Calculated properties

Calculations on a Zn atom (bonded to 4 O; 3.97 Å from the defect) at an O vacancy holding two H (charge 0; as two H on metals; the missing O was bonded to 1 In, 1 Ga and 1 Zn; nearest metals Ga at 1.9 Å, Zn at 2.3 Å, In at 2.5 Å, Ga at 2.8 Å and Ga at 3.1 Å) in amorphous InGaZnO4 with DFT-r2SCAN (remark: not checked against measurements; a learned potential made the glass; includes a lasting rearrangement of the glass; with the core hole its sign may differ) yield a ΔE_B(Zn 1s, initial state) with respect to the pristine-film Zn average of -0.21 eV and a ΔE_B(Zn 1s, initial state) with respect to the same site in the defect-free cell of -0.06 eV.